Calculated properties

With r²SCAN, we obtain for BaScMg4 [F-43m, No. 216] a V_zz at the Ba nucleus of 0.00 ×10²¹ V/m², a V_zz at the Sc nucleus of 0.00 ×10²¹ V/m², a V_zz at the Mg nucleus of 0.11 ×10²¹ V/m², an asymmetry parameter η of the Mg EFG tensor of 0.00, an unsigned quadrupole coupling constant (QCC) of Mg of 0.552 MHz and a position of the highest-frequency peak in the magnesium NQR spectrum of 0.165 MHz.

Calculations on LiPu2Cl8 [C2/m, No. 12] with r2SCAN+rVV10 yield a V_zz at the Li nucleus of 0.05 ×10²¹ V/m², an asymmetry parameter η of the Li EFG tensor of 0.99, an unsigned quadrupole coupling constant (QCC) of Li of 0.047 MHz and a position of the highest-frequency peak in the lithium NQR spectrum of 0.027 MHz.